Simulation summary

Q: What does r2SCAN+D4 give for C₈H₁₈As₂O₄ (space group C2/m, No. 12) (pressurized to 4 GPa) (remark: doubtful)?
A: The direction-averaged hole mass m_h (harmonic mean) is 3.312 m_e.

Q: What does OFR2 give for Ca₂MnO₃ (space group Immm, No. 71) (ε_[010] = +2.4%, uniaxial)?
A: The net magnetic moment μ is 0.0 μB/atom.